Simulation summary

r2SCAN run on NiTiS2 (space group P-4m2, tetragonal) finished: magnetic moment per atom = 0.00 μ_B/atom
r2SCAN+rVV10 run on KScCl3 (space group P63/mmc) finished: highest magnetic moment on any atom = 0.13 μB, saturation magnetic polarisation Js = 0.02 T, absolute spin polarisation at the Fermi level = 52 %
HSE06 run on Cs2Li2ZrPo4 (space group C2/m, monoclinic) finished: calculated direct band gap = 0.74 eV
r2SCAN run on BCl3 (space group P63/m, hexagonal) finished: mass density = 1.75 g cm⁻³, signed distance to the hull of all other phases (positive above) = -427 meV/atom, E_coh = 3.64 eV per atom [measured: BCl3 (hexagonal, P63): density 1.8 g/cm³ (calculated from unit cell)]
anisotropic Eliashberg theory in r2SCAN run on Hf3Ru2Pd (space group P-3m1) finished: Tc within anisotropic Migdal-Eliashberg theory at the r2SCAN level = 1.1 K
PBEsol+U, of the electrons alone, at long wavelengths run on LiUSiO5 (space group Cc) finished: refractive index = 1.885, birefringence magnitude = 0.144
HSE06 run on SrGaGeH (space group P3m1, trigonal) finished: calculated direct band gap = 1.39 eV
HSE06 run on LaThN2Br (space group P3m1, trigonal) finished: calculated direct band gap = 2.52 eV
r2SCAN+rVV10 run on Ga2Sb2Te5 (space group P3m1, trigonal) finished: magnetic moment per atom = 0.00 μ_B/atom
r2SCAN run on RaBaI2F2 (space group P4mm) finished: static dielectric constant ε0 = 9.2
r2SCAN run on InZrCl4F (space group C2/m, monoclinic) finished: high-frequency relative permittivity = 3.84
r2SCAN+rVV10 run on Y2NiPo6 (space group Amm2, orthorhombic) finished: α_sol (flat surface) = 41 %, plasmonic FOM (−Re ε/Im ε) at 633 nm = 0.00, reflectance at 633 nm = 53 %
r2SCAN run on Cs2KBiCl6 (space group Fm-3m, cubic) finished: r2SCAN high-frequency relative permittivity = 2.76
r2SCAN+rVV10 run on Tl2HfS3 (space group P21/m, monoclinic) finished: electron density-of-states effective mass = 0.87 m_0, m*e along the lightest axis = 0.30 m_0, largest principal value of the conduction-band effective mass tensor = 1.00 m_0, energy of the next band above the CBM at the same k-point, relative to the CBM = 0.00 eV, DOS effective mass md* for holes = 0.66 m_0, minimum eigenvalue of the hole effective-mass tensor = 0.18 m_0
r2SCAN run on LaN2 (space group C2/c, monoclinic) finished: cell volume per atom = 14.7 Å³/atom
PBEsol with the coupling to phonons run on SrPtSb (space group P-6m2, hexagonal) finished: electronic heat capacity coefficient γel = 5.22 mJ/(mol K²)